Calculated properties

We ran r2SCAN ΔSCF on r2SCAN+rVV10 geometries on a surface Ti atom (bonded to 5 O, and to O of the adsorbate; 0.7 Å below the adsorbate-free surface's top heavy atom) beside intact adsorbed hexafluoroacetylacetone (enol) on bare anatase TiO2(101) (coverage 0.86 per nm²) (remark: its lab check passed, but had no case like this; at best metastable, as a reacted form is lower; less sure for a transition metal in a compound) and found that its initial-state part of the Ti 2p3/2 shift (relative to the substrate's own line) is 0.00 eV.